Simulation summary

compound; symmetry; method; result
ZrVCu; Amm2, orthorhombic; r2SCAN; "mean Bader charge (Zr) 1.12 e; mean Bader charge (V) -0.10 e; mean Bader charge (Cu) -1.02 e"
Pb₂Pa₂Se₇; Imm2, orthorhombic; r2SCAN+rVV10; "mean Bader charge (Pb) 0.98 e; mean Bader charge (Pa) 2.15 e; mean Bader charge (Se) -0.89 e"